DFT results

rev-vdW-DF2 predicts that the band of the Hf-O stretch of OH bonded to Hf (the highest in wavenumber of 3 such; one mode per cell) at the reacting site after the step O-HfCl(OH)2* + H2O → O-Hf(OH)3* + HCl (earlier: HfCl4 binds at O-H and loses Cl as HCl, then H2O replaces the grafted group's Cl with OH, releasing HCl (twice)) on α-cristobalite SiO2(101) with 4.9 single silanols per nm² (1.6 nm² cell) (remark: such values missed their lab check in r2SCAN+rVV10; the product may have lower forms; less sure, as it couples to atoms that were held) has a harmonic normal-mode frequency of 681 cm⁻¹.